First-principles data

Formula; System; Functional; Mean length of its Ti-N bonds to the surface (before the kick) [Å]; Ti-Cl bond length within the group (before the kick) [Å]; Total Bader charge of the group (before the kick) [e]; Bader charge of the kicked Ti (before the kick) [e]; Mean Bader charge of the N bonded to it (before the kick) [e]
(100)-oriented TiN with 5.6 × 10¹⁴ chlorine atoms/cm² added to its bare surface; recoil ejection of TiCl from the surface, outward momentum normal to the surface imparted to the entire TiCl moiety, attached via 5 Ti–N bonds with its Ti lying 2.25 Å beneath the topmost atom, 0.71 nm² simulation cell, 0 K; r2SCAN meta-GGA; 2.16; 2.25; 1.36; 1.93; -1.67